Computed values

| crystal | space group | case | functional | result |
|---|---|---|---|---|
| In₂ZnLa₃ | P4/mmm | ε_biax = +0.75% in the (001) plane | PET-MAD-S 1.6 (machine-learned potential) | E(ε) − E(0) 0.155 meV atom⁻¹; mean in-plane normal stress in the tension-positive convention 0.117 GPa |
| PbCa₃F₈ | Pm-3m | ε_biax = +0.8% in the (001) plane | PET-OMAD-S (machine-learned potential) | E(ε) − E(0) 0.884 meV atom⁻¹; mean in-plane normal stress in the tension-positive convention 1.236 GPa |
| AuAlS2 | C2/c | +0.75% biaxial strain in the (001) plane | r²SCAN | E(ε) − E(0) 0.874 meV atom⁻¹; mean in-plane normal stress in the tension-positive convention 0.985 GPa |
| Au₂BaO₄ | I4₁/a | ε_[001] = +1.2%, uniaxial | PET-OMAD-S+D3(BJ) (machine-learned potential) | E(ε) − E(0) 0.981 meV atom⁻¹; stress along the uniaxial loading direction (positive for tension) 1.860 GPa |
| AlB₂N₂P | I-4m2 | ε = +3% along [110], all other strain components zero | r²SCAN | E(ε) − E(0) 9.674 meV atom⁻¹; stress along the uniaxial loading direction (positive for tension) 11.31 GPa |
| AgAlSe2 | P3m1 | +1.5% uniaxial strain along [1-100], other dimensions held | GGA-PBEsol | E(ε) − E(0) 1.454 meV atom⁻¹; stress along the uniaxial loading direction (positive for tension) 1.513 GPa |
| Cd₂Pb₂S₃Te | Pm | ε_[010] = +4.5%, uniaxial | r²SCAN | E(ε) − E(0) 6.237 meV atom⁻¹; stress along the uniaxial loading direction (positive for tension) 1.434 GPa |
| Zn₂CdSTe₂ | I-4m2 | ε_[001] = -3%, uniaxial | r²SCAN | E(ε) − E(0) 2.828 meV atom⁻¹; stress along the uniaxial loading direction (positive for tension) -1.062 GPa |
| half-Heusler CoTiSb | F-43m | ε = -3% along [110], all other strain components zero | r2SCAN-L | E(ε) − E(0) 13.51 meV atom⁻¹; stress along the uniaxial loading direction (positive for tension) -8.145 GPa |
| rock-salt NaF | - | ε_biax = +1.5% in the (111) plane | PET-OMat-S+D3(BJ) (machine-learned potential) | E(ε) − E(0) 1.520 meV atom⁻¹; mean in-plane normal stress in the tension-positive convention 1.294 GPa |
| LN-type TiZnO₃ | - | ε = -4.5% along [0001], all other strain components zero | GGA-PBEsol | E(ε) − E(0) 17.88 meV atom⁻¹; stress along the uniaxial loading direction (positive for tension) -12.92 GPa |
| ScGaAl2N4 | Pmm2 | +2% biaxial strain in the (001) plane, other dimensions held | r²SCAN | E(ε) − E(0) 11.35 meV atom⁻¹; mean in-plane normal stress in the tension-positive convention 7.528 GPa |
| HgMgTe₂ | P-4m2 | ε_biax = +0.5% in the (001) plane | PET-OMat-S+D3(BJ) (machine-learned potential) | E(ε) − E(0) 0.159 meV atom⁻¹; mean in-plane normal stress in the tension-positive convention 0.153 GPa |
| Hf₂S₃Se | Pm | ε_biax = -1.5% in the (100) plane | rVV10 | E(ε) − E(0) 5.184 meV atom⁻¹; mean in-plane normal stress in the tension-positive convention -2.407 GPa |
| MgZn2SeTe2 | P3m1 | +3.6% uniaxial strain along [0001] | revTPSS | E(ε) − E(0) 6.881 meV atom⁻¹; stress along the uniaxial loading direction (positive for tension) 2.549 GPa |
| ZnSrO₂ | R-3m | ε_biax = +1.2% in the (0001) plane | GGA-PBEsol | E(ε) − E(0) 1.074 meV atom⁻¹; mean in-plane normal stress in the tension-positive convention 1.072 GPa |